Simulation summary

When MgTiO3 in R32 (R32 order with 12% unlike pairs) is calculated with SCAN+rVV10 (remark: doubtful: it includes the strain energy of another functional's geometry), the energy relative to the R-3 order with 25% unlike pairs is 193.2 meV/atom.

When Si2H6Zn in P21/c is calculated with rVV10, the electron effective mass is 0.55 m_e.